First-principles data

Within r²SCAN+rVV10, a rutile cell of 16 TiO2 formula units in which 2 Al and 1 Mo occupy Ti sites (lowest-energy configuration found, relaxed to zero stress, space group Cm) (remark: not checked against measurements) is found to have an O contribution to the valence band maximum of 0.98, a Ti-projected weight of the conduction band edge of 0.43, a Mo-projected weight of the conduction band edge of 0.41 and an O-projected weight of the conduction band edge of 0.16.

perovskite PbTiO3 ((111) film at 0% biaxial strain, space group Cm) was studied in r²SCAN+rVV10 (remark: not checked against measurements), where its O contribution to the valence band maximum equals 0.66, its Pb contribution to the valence band maximum equals 0.33 and its Ti-projected weight of the conduction band edge equals 0.96.

Within r²SCAN+rVV10, perovskite (SrTiO3)_8 containing 2 Sr-site Na and 2 Ti-site Nb (single SQS, zero stress, space group P1) (remark: not checked against measurements; functionals give different space groups) is found to have an O contribution to the valence band maximum of 0.98, a Ti-projected weight of the conduction band edge of 0.67, a Nb-projected weight of the conduction band edge of 0.24 and an O-projected weight of the conduction band edge of 0.07.

Within r²SCAN+rVV10, perovskite KTaO3 with 1 K replaced by Na in a supercell of 8 formula units (stress-free, space group Pm-3m) (remark: not checked against measurements) is found to have an O contribution to the valence band maximum of 1 and a Ta-projected weight of the conduction band edge of 0.94.